Computed values

H-Ge(110) surface with each top Ge atom singly terminated, etch step (*Ge)(*GeH)2Ge(CH3) + HCl(g) → (*Ge)(*GeH)GeCl(CH3) + *GeH2 (HCl breaking the Ge-Ge chain bond), periodic slab with a lateral area of 1.36 nm² by HSE06-D3(BJ)//r²SCAN+rVV10 with a ωB97M-V cluster correction (remark: r2SCAN+rVV10 missed its lab check on barriers; a lower path may exist) → intrinsic activation barrier (referenced to the adsorbed reactants) 1.93 eV, TS energy relative to isolated reactants 1.80 eV, reverse activation energy 0.26 eV, overall Ea (max. rise from any state to a later state) 1.93 eV
β-Si3N4(0001) slab capped with 6.0 NH2/nm² and 6.0 NH/nm², etch step (*N)2(*NH)SiF + HF(g) + H2O(g) → (*N)2SiF2···*NH2 + H2O(g) (HF adding across the Si-N back bond (to *NH), with H2O as the proton's relay; biaxially strained by +4%), periodic slab with a lateral area of 1.62 nm² by RPBE//r²SCAN+rVV10 (remark: r2SCAN+rVV10 missed its lab check on barriers; the saddle covers only part of the step) → intrinsic activation barrier (referenced to the adsorbed reactants) 1.33 eV, maximum energy increase from any state to any later state along the reaction path, counting desorption 1.33 eV